AlSCl (space group R3m, rhombohedral), +0.8% uniaxial strain along [11-20] / r2SCAN+D3(BJ) / calculated bandgap energy 4.1 eV
CTe2 (space group Pbcn) / HSE06+D3 (remark: doubtful) / average electron effective mass 0.74 m0